First-principles data

Q: What does RPA+ on r2SCAN's orbitals give for hafnium diffusing interstitially in zinc-blende ZnTe (singly positive, unpaired electrons: 3) (remark: The search reached its limit of time before it had tried every likely hop, so a lower path is likelier than usual; If the spin changes on the way, to 1 unpaired electrons, the barrier in r2SCAN could be as low as 0.99 eV; this method missed its lab check)?
A: The energy barrier for migration in three dimensions is 1.70 eV.

Q: What does RPA+ on HSE06's orbitals give for copper diffusing interstitially in diamond-cubic silicon (singly positive)?
A: The energy barrier for migration in three dimensions is 0.14 eV.

Task: estimate the r2SCAN result for Zn migration by the interstitial mechanism in BN (P63/mmc) (hexagonal, charge +2).
Answer: energy barrier for migration within the (0 0 1) plane 0.31 eV

Q: What does r2SCAN on a learned potential's paths give for copper diffusing interstitially in Cu2 Hf1 In1 (Fm$\bar{3}$m) (path: the easiest)?
A: The migration barrier is 0.10 eV.